DFT results

| Formula | Space group | System | lab value | Theory | Remark | Result |
|---|---|---|---|---|---|---|
| NbW<sub>3</sub>Pt<sub>2</sub>Al<sub>6</sub> | R3m, #160 | - | - | revTPSS | doubtful: it includes the strain energy of another functional's geometry | formation energy from the elements -0.40 eV atom⁻¹ |
| Fe<sub>4</sub>IrCoSi<sub>2</sub> | P-4m2, #115 | Sn<sub>Si</sub>, 1 in every 8 substituted | - | HSE | doubtful: it includes the strain energy of another functional's geometry | ΔE<sub>sub</sub> 1.49 eV |
| Sn2GeSi2 | P1 | Ga substituting for Sn (site 2 of 4), 1 in 12 | - | r²SCAN | - | a-axis lattice constant 4.155 angstrom; lattice parameter b 5.941 angstrom; unit-cell parameter c 10.98 angstrom; avg. dopant–NN distance (4 neighbors) 2.526 angstrom; per-atom volume change ΔV/V<sub>0</sub> -1.463 % |
| MnBiSe<sub>2</sub>Br | Pnma, #62 | (010) surface plane, 8.0 Å slab | - | HSEsol | not the ground state | magnetization M 1.00 μ_B/atom |
| LaTa<sub>2</sub>N<sub>4</sub> | Cmcm, #63 | - | - | AM05 | - | DOS near E<sub>F</sub> (about ±0.4 eV) 0.178 states/eV per atom |
| Cs<sub>2</sub>IrOCl<sub>5</sub> | Cmcm, #63 | - | - | GGA-PBEsol | - | calculated energy gap 0.80 eV |
| TiCu<sub>6</sub>Al<sub>6</sub> | C2/m, #12 | Ge<sub>Al</sub> (site 2 of 3), 1 in every 12 substituted | - | r²SCAN | - | ΔE<sub>sub</sub> 0.79 eV |
| SbTaO4 | Pnna | N substituting for O (2-fold site), 6.25% N | undoped SbTaO4 (phase not stated): band gap 3.7 eV (powder) | HSE | - | calculated widest DOS gap near the Fermi level E<sub>F</sub> 1.706 eV; calculated energy separation between the highest filled and lowest empty states 1.706 eV; net spin magnetic moment per cell 1 μ_B; maximum local spin moment 0.722 μ_B |
| TiMo<sub>3</sub>Ga<sub>2</sub>C<sub>2</sub> | P3m1, #156 | (11-20) surface plane, 6.1 Å slab | - | r2SCAN+D3(BJ)-ATM | - | work function Φ 3.80 eV |
| Pt<sub>2</sub>S<sub>3</sub>Se | P2<sub>1</sub>/m, #11 | 2D sheet, 1 monolayer | - | sX-LDA | doubtful: this k-mesh is coarse for a metal | electron affinity 4.77 eV |
| La2ZnGe | Fm-3m | neutral La vacancy, 32-atom cell | - | GGA-PBEsol | doubtful: the average over energy may be far from the value at the Fermi level itself, and can even change the other way | DOS near E<sub>F</sub> (about ±0.4 eV) 0.714 states/eV per atom |
| YBiO<sub>3</sub> | R-3, #148 | (0001) surface plane, 9.8 Å slab | - | GGA-PBEsol | - | ionization potential (IP) 6.25 eV |
| PdNi<sub>2</sub>Ge<sub>4</sub> | R-3m, #166 | Vac<sub>Ge</sub><sup>0</sup> (10-fold site), periodic cell with 28 atoms | - | r²SCAN | - | avg. 1NN radial relaxation around the defect (+ outward, − inward) -0.022 angstrom; largest atomic shift in the host crystal 0.297 angstrom |
| TaRu<sub>2</sub>RhAl<sub>2</sub> | P4mm, #99 | Vac<sub>Rh</sub><sup>0</sup> (site 1 of 2), periodic cell with 48 atoms | - | r2SCAN+SOC | - | DOS near E<sub>F</sub> (about ±0.4 eV) 0.528 states/eV per atom |
| Mg5ZnO6 | P-3m1 | In substituting for Zn, 1 in 4 | - | r²SCAN | - | a-axis lattice constant 3.003 angstrom; unit-cell parameter c 14.77 angstrom; avg. dopant–NN distance (6 neighbors) 2.226 angstrom; per-atom volume change ΔV/V<sub>0</sub> 2.617 % |
| In<sub>3</sub>Ga<sub>2</sub>As<sub>2</sub>Sb<sub>3</sub> | I-4m2, #119 | (100) surface plane, 4.4 Å slab | - | SOGGA | - | calculated lowest direct bandgap 0.430 eV |